Ba-Pd-In compound Ba2Pd3In (R-3m)
functional: r2SCAN
enthalpy of formation: -0.6 eV/atom

YCuSe2 (yttrium copper selenide) (C2/m)
functional: r2SCAN
electron effective mass in a direction tilted 3 degrees from the c axis: 0.51 m₀
effective mass of electrons along the crystallographic b axis: 0.91 m₀
m_e* (3° from a*): 10 m₀

Cs2Mg3MoF12 (C2/m)
functional: HSE06
theoretical bandgap: 2.4 eV

CaMgNi (Pnma)
functional: r2SCAN
hyperbolic window width: 0.00 eV
interband ε_2 averaged over 800–2500 nm: 38

La6OsI10 (P-1)
functional: r2SCAN+rVV10
⟨V_Bader⟩(La): 24.5 Å³
⟨V_Bader⟩(Os): 39.1 Å³
⟨V_Bader⟩(I): 51.5 Å³

SrZnSn(PO4)2 (P-1)
functional: r2SCAN
⟨V_Bader⟩(Sr): 17.6 Å³
⟨V_Bader⟩(Zn): 11.3 Å³
⟨V_Bader⟩(Sn): 22.1 Å³
⟨V_Bader⟩(P): 2.8 Å³
⟨V_Bader⟩(O): 16.2 Å³

Na3Bi2NpS6 (sodium bismuth neptunium sulfide) (C2/m)
functional: r2SCAN
distance to the convex hull: 2 meV atom⁻¹
E_coh: 3.72 eV/atom
crystal density: 5.29 g/cc
E_form (SOC): -1.153 eV/atom

C14H11F6N2OP (P-1)
functional: r2SCAN+rVV10 shifted to the HSE06 gap
index of refraction at 589 nm along a principal axis tilted 42° from b: 1.48
principal index of refraction at λ = 589 nm with vibration direction 38° from c: 1.90
refractive index at 589 nm for light polarized almost perpendicular to the bc plane: 2.36

KNa3Au2As2 (potassium sodium gold arsenide) (Pm)
functional: r2SCAN
splitting of the top two valence bands: 0.09 eV

Tl2C2O4 (P2_1/c)
functional: r2SCAN
m*_DOS,h: 3.5 m₀
effective density of states in the valence band at 300 K: 1.7e+20 cm^-3
splitting of the top two valence bands: 0.05 eV

Sc-Ti-Rh compound ScTiRh2 (P4/mmm)
functional: r2SCAN
V/N: 16 Å3/atom

Ca-Zn-Sn compound Ca12Zn6Sn (Im-3)
functional: r2SCAN
V/N: 30 Å3/atom

ZnBa2AsN (P2_1/m)
functional: r2SCAN+rVV10 shifted to the HSE06 gap
zero-frequency electronic refractive index: 2.81
electronic part of the relative permittivity (ε_el): 7.89
real part of the complex refractive index at 589 nm: 3.74
double refraction at long wavelengths: 0.439
birefringence at 589 nm: 0.868
E_onset (direct absorption, α = 1/μm): 1.67 eV

Ca2Cu2Sn3 (C2/m)
functional: r2SCAN
enthalpy of formation: -0.3 eV/atom

CaGeP (P4/nmm)
functional: r2SCAN
mean net atomic charge of Ca from Bader analysis: 1.45 e
mean net atomic charge of Ge from Bader analysis: 0.01 e
mean net atomic charge of P from Bader analysis: -1.45 e

Ca-Pt-Zn compound CaPt2Zn3 (P6/mmm)
functional: r2SCAN
real part of the dielectric function at 633 nm: -13
imaginary part of the dielectric constant at a wavelength of 633 nm: 7.3

Rb-Au-Sn compound Rb2Au2Sn (C2/c)
functional: r2SCAN
bare Drude plasma energy: 2.44 eV
lowest of the three principal unscreened plasma energies: 1.93 eV
lowest plasmon energy: 7.20 eV
plasmonic FOM (−Re ε/Im ε) at 633 nm: 0.08
solar absorptance of an opaque sample: 51 %
luminous transmittance of a 10 nm thick film: 40 %

LaCr2C2 (lanthanum chromium carbide) (Fddd)
functional: r2SCAN with spin–orbit coupling
magnetocrystalline anisotropy coefficient: 0.24 MJ/m³
MAE: 0.050 meV per magnetic atom

Ba4Bi2P (C2/m)
functional: r2SCAN+rVV10
enthalpy of formation: -1.1 eV/atom

TiVSe3 (titanium vanadium selenide) (R-3)
functional: r2SCAN
energy offset ΔE to the next same-spin valence band: 0.17 eV

Cr-Ru-Al compound CrRu4Al3 (I4/mmm)
functional: r2SCAN
enthalpy of formation: -0.5 eV/atom

CsTaVS5 (P-1)
functional: r2SCAN+rVV10
distance to the convex hull: 50 meV atom⁻¹
E_coh: 4.89 eV/atom
crystal density: 4.25 g/cc
E_form (SOC): -1.206 eV/atom

Sr8Rh2P (strontium rhodium phosphide) (C2/m)
functional: r2SCAN
V/N: 40 Å3/atom

6H-perovskite Ru2YBa3O9
functional: r2SCAN
pressure coefficient of the band gap dE_g/dP: 16.8 meV/GPa
theoretical change in band gap per unit volumetric strain: -2.19 eV
logarithmic derivative of the magnetic moment with respect to volume: 0.13
B: 130 GPa